Crystal, System, Functional, Remark, Result
MnCl2(10-14), "reaction Mn* + 2 Cl* + 2 CO(g) → Mn vacancy + MnCl2(CO)2(g) at a top Mn atom (originally bonded to 5 Cl), A = 1.58 nm² per surface cell", ωB97M-V//r²SCAN+rVV10, not checked against measurements; another spin state is close in energy, "overall reaction energy, normalised to the number of atoms removed 2.52 eV"
amorphous indium gallium zinc oxide with an atomic ratio of In:Ga:Zn = 5:1:6, "O atom (bonded to 3 In at 2.03 to 2.23 Å), no defects, quench #2", LAK on r²SCAN geometries, such values missed their lab check; a learned potential made the glass, C_Q(¹⁷O) 5.00 MHz